First-principles data

| Compound | Theory | Remark | Bond dissociation energy at 0 K [eV] |
|---|---|---|---|
| the gas-phase dissociation GeCl3(NSi2H6) → GeCl3 + NSi2H6 | B2GP-PLYP-D3(BJ)//ωB97X-D3(BJ) | not checked against measurements | 3.99 |
| gas-phase dissociation Hf(NH2)(NMe2)2 → Hf(NH2)(NMe2) + NMe2 | ωB97M-V//ωB97X-D3(BJ) | not checked against measurements | 3.69 |
| the gas-phase dissociation ZrEtCl2 → ZrCl2 + C2H5 | r2SCAN-D4//ωB97X-D3(BJ) | not checked against measurements | 2.85 |
| cleavage of the IrCl₃–O bond in gas-phase IrOCl₃ | PBE0-D3(BJ)//ωB97X-D3(BJ) | not checked against measurements | 3.76 |
| Si(NCO)₃ → Si(NCO)₂ + NCO (gas phase) | ωB97M-V//ωB97X-D3(BJ) | not checked against measurements | 3.09 |
| the gas-phase dissociation TiCl3(OEt) → TiCl3 + OEt | ωB97M-V//ωB97X-D3(BJ) | not checked against measurements; a structure keeps a stray imaginary mode | 3.82 |
| gas-phase dissociation AlHEt → AlEt + H | CCSD(T)//ωB97X-D3(BJ) | not checked against measurements | 1.97 |
| cleavage of the OsF₃–F bond in gas-phase OsF₄ | r2SCAN-D4//ωB97X-D3(BJ) | not checked against measurements; a ground state's spin is unsure | 4.47 |